1. N18 Ta35 W1(011) slab (P1): DFT-r2SCAN surface energy 2.65 J/m²
2. N2 Ti1 Zr1 (Fd-3m): r2SCAN, with faces that a learned potential relaxed and DFT didn't formation energy of a 5 nm particle, from slabs that a learned potential relaxed and DFT didn't -1.705 eV per atom
3. ThTe2 (Pnma): r2SCAN+rVV10 shear modulus 25 GPa, Young's modulus 68 GPa
4. TiSeS (Pnma), (001) surface: DFT-PBEsol work function 5.54 eV
5. LiVO2(OH)2 (C2/c): r2SCAN+rVV10 shear modulus 26 GPa, Young's modulus 67 GPa
6. Bi3 Ge1 Hf1 O36 Ta11(20-1) slab (P1): DFT-r2SCAN surface energy 0.95 J/m²
7. ErPt5Al2 (I4/mmm), interstitial C: DFT-r2SCAN (remark: 4f moments left out) binding energy of one added C atom -3.63 eV, volume that one added C atom takes up 11.8 Å³, change of the cell's net moment with one C atom added 0.00 μB
8. Sn2GeO6 (P42/mnm), gap: HSE06, wavelength: 589, thickness: 500: r2SCAN with independent particles and HSE06's gap, where absorption reaches 1 per μm (remark: 0.76 eV above the gap) photon energy at which absorption reaches 1 per μm 3.70 eV
9. GeTa2O6 (Cc): r2SCAN+rVV10 energy of formation -2.72 eV per atom
10. YRu2 (P63/mmc): DFT-r2SCAN bulk modulus 177 GPa
11. Al1 Cu1 In2 Ni11 Te2 (I4mm): DFT-r2SCAN density 8.66 g/cm³, energy above competing phases 63 meV/atom, cohesive energy 4.15 eV/atom, states at Fermi level 0.51 per eV per atom
12. RbNi2B2 (Cmcm): DFT-r2SCAN shear modulus 34 GPa, Young's modulus 87 GPa
13. B1 Mg3 N3(110) slab (P4/mmm): DFT-r2SCAN ionization potential 3.78 eV
14. Co2 Si2 Sm1(105) slab (I4/mmm), no spin: DFT-r2SCAN surface energy 1.93 J/m²
15. Cs4 Ge1 Te4 (P-43n): r2SCAN+rVV10 bulk modulus 14 GPa
16. K2SrO2 (P-3m1): r2SCAN+rVV10 shear modulus 20 GPa, Young's modulus 50 GPa